Simulation summary

Al2MgO4 spinel, Ca at the Al position; r2SCAN; distance from the Ca atom to its nearest neighbour, O (charge 0): 2.15 Å; displacement of the Ca atom from the lattice site (charge 0): 0.02 Å; distance from the Ca atom to its nearest neighbour, O (charge -1): 2.21 Å; displacement of the Ca atom from the lattice site (charge -1): 0.00 Å